{"formula": "hexagonal ordered In0.5Ga0.5S", "sg": "P6_3mc, No. 186", "xc": "DFT-LDA", "cell volume per atom [Å³/atom]": 22.8}
{"formula": "(1 0 0)-oriented tetragonal Ag2NiSn surface", "sg": "P4/nmm, No. 129", "case": "6.2 Å thick film", "xc": "r2SCAN meta-GGA", "remark": "doubtful: it includes the strain energy of another functional's geometry", "surface formation energy [J/m^2]": 1.01}
{"formula": "(1 1 0)-oriented tetragonal Fe4Ni surface", "sg": "I4/m, No. 87", "case": "4.5 Å thick film", "xc": "EAM (force field)", "surface formation energy [J/m^2]": 1.78}
{"formula": "(1 0 0)-oriented monoclinic NaAgO2 surface", "sg": "C2/m, No. 12", "case": "5.6 Å thick film", "xc": "DFT (PBEsol)", "calculated E_g [eV]": 0.77}
{"formula": "PbSi5", "sg": "P3m1", "xc": "r2SCAN meta-GGA", "cell length a [angstrom]": 4.001, "lattice parameter c [angstrom]": 9.899}
{"formula": "zinc-blende BeS", "sg": "F-43m", "case": "As substituting for S, 6.25% As", "xc": "r2SCAN meta-GGA", "remark": "doubtful", "total magnetic moment per cell [μB]": 0.109, "maximum atom-resolved spin moment [μB]": 0.018}
{"formula": "rhombohedral copper chromium diselenide (CuCrSe2)", "sg": "R3m, No. 160", "xc": "PET-OMat-S (machine-learned potential)", "heat of formation [eV atom⁻¹]": -0.37}
{"formula": "Ga2SeS", "sg": "P3m1", "case": "sheet, 2 layers", "xc": "SCAN", "remark": "doubtful", "EA [eV]": 4.15}
{"formula": "CdI2-type platinum diselenide", "xc": "DFT (PBEsol)", "density of states within about 0.2 eV of the Fermi energy [states/eV per atom]": 0.254}
{"formula": "(1 0 0)-oriented FeB-type hafnium monosilicide surface", "sg": "Pnma, No. 62", "case": "6.8 Å thick film", "xc": "r2SCAN meta-GGA", "work function [eV]": 2.77}
{"formula": "rhombohedral CdPtF6", "sg": "R-3, No. 148", "case": "substitutional In on the Cd site (InCd), 1-in-4 replacement", "xc": "r2SCAN meta-GGA", "remark": "doubtful", "total magnetic moment per cell [μB]": 0.993}
{"formula": "orthorhombic Ta2CuAl", "sg": "Pmmm, No. 47", "xc": "DFT (PBEsol)", "lowest ω_opt(Γ) (< 0 if imaginary) [cm-1]": 76.94}